| Crystal | Case | Method | Remark | Result |
|---|---|---|---|---|
| the reaction Ru(dmpd)2* → Ru(CH3C(CH)CHC(CH2)CH3)(dmpd)* + H* on Ru(0001) precovered with 10.1 H per nm² | 1.59 nm² cell, dmpd: 2,4-dimethylpentadienyl | harmonic transition-state theory on optB88-vdW//rev-vdW-DF2 | the same calculation in rev-vdW-DF2 missed its lab check on clean surfaces' barriers; the search may have missed a lower arrangement of the layer; may be too fast, as any rise to the separated fragments isn't counted | log10 k$_{fwd}$ (s⁻¹) at 200 °C 10.6; log10 k$_{fwd}$ (s⁻¹) at 300 °C 11.1; log10 k$_{fwd}$ (s⁻¹) at 400 °C 11.4 |
| surface reaction HCHO(ads) → HCO(ads) + H(ads) on Mo(110) precovered with 2.3 ethylcyclopentadienyl groups per nm² | lateral cell area: 1.75 nm² | harmonic transition-state theory on r2SCAN+rVV10//rev-vdW-DF2 | the same calculation in rev-vdW-DF2 missed its lab check on clean surfaces' barriers | log10 k$_{fwd}$ (s⁻¹) at 200 °C 6.6; log10 k$_{fwd}$ (s⁻¹) at 300 °C 7.8; log10 k$_{fwd}$ (s⁻¹) at 400 °C 8.6; log10(k$_{rev}$/s⁻¹) at 300 °C, per site at unit coverages 3.8 |
| reaction Rh(EtCp)(chd)* → Rh(cyclo[CH2CHCHCHCHCH])(EtCp)* + H* on Rh(111) precovered with 7.6 CO per nm² | 1.57 nm² cell, chd: 1,3-cyclohexadiene | harmonic transition-state theory on r2SCAN+rVV10//rev-vdW-DF2 | the same calculation in rev-vdW-DF2 missed its lab check on clean surfaces' barriers; the slab's lower magnetic state isn't used; may be too fast, as any rise to the separated fragments isn't counted | log10 k$_{fwd}$ (s⁻¹) at 200 °C 3.9; log10 k$_{fwd}$ (s⁻¹) at 300 °C 5.5; log10 k$_{fwd}$ (s⁻¹) at 400 °C 6.7 |
| HCOOH* dissociation into CHOH* + O* on the Ir(111) surface at an acac coverage of 1.9 nm⁻² | 1.61 nm² cell, acac: acetylacetonate | harmonic transition-state theory on r2SCAN+rVV10//rev-vdW-DF2 | the same calculation in rev-vdW-DF2 missed its lab check on clean surfaces' barriers | log10 k$_{fwd}$ (s⁻¹) at 200 °C 1.5; log10 k$_{fwd}$ (s⁻¹) at 300 °C 3.2; log10 k$_{fwd}$ (s⁻¹) at 400 °C 4.5; log10(k$_{rev}$/s⁻¹) at 300 °C, per site at unit coverages 5.0 |